DFT results

formula  space group  method  formation energy per atom [eV atom⁻¹]
Sr39LaCu15CdO64  P1  r²SCAN+U  -2.3
PbCu2GeS4  P3_121  HSE06  -0.5
Cu15TaNb4S20  P-42m  r2SCAN  -0.7
Ag2SiS3  Cc  r²SCAN+rVV10  -0.5
K3SbO  P1  r2SCAN  -1.1
Sc4Ta2C5  P2/m  r2SCAN  -0.8
Zr25Pd3Ge12  P-31m  r2SCAN  -0.8
iridium ditelluride (IrTe2)  P-3m1  PBEsol  -0.3
Li17Th2Bi5Te5  P3m1  r²SCAN+rVV10  -0.9
CsSc2OTe2  P4/mmm  PBEsol  -1.9
SrPb4Bi5Cu5O10Se5  P4/n  r2SCAN  -1.0
ZnInAlSnN4  Pc  r²SCAN+rVV10  -0.5